Calculated properties

Crystal; Case; Theory; Remark; Estimated outward kinetic energy of the ejected Pt atom after a recoil of 6.973 eV [eV]; Estimated outward kinetic energy of the ejected Pt atom after a recoil of 8.815 eV [eV]
bare Pt(110) surface; recoil ejection of Pt from the surface, kick along the outward normal to the Pt atom, which has 7 Pt-Pt bonds to the surface and is outermost, 0.87 nm² cell at 0 K; r²SCAN molecular dynamics; "not checked against measurements; r2SCAN probably overstates the slab's magnetism"; 0.19; 2.28